Simulation summary

Within r²SCAN, O trapped at a vacancy of N in ZrN [Fm-3m] (O next to 6 Zr) is found to have a lowest of the three local vibrational mode energies of O (host atoms fixed) of 44 meV, an energy quantum of the second-highest of the three localised oxygen vibrations with the host held fixed of 44 meV and a highest O vibrational frequency ħω in the rigid-lattice approximation of 44 meV.
Within r²SCAN, O interstitial migration in N6 Ta5 [P6₃/mcm] (highest-energy transition state of 3D migration, O with 3 Ta and 4 N neighbors, host N off-site) (remark: the real crystal is probably full of vacancies, unlike this ideal one) is found to have a lower vibrational energy ħω of O perpendicular to the migration path (host atoms fixed) of 95 meV and an upper local-mode energy ħω_⊥ of oxygen transverse to the path (frozen host) of 103 meV.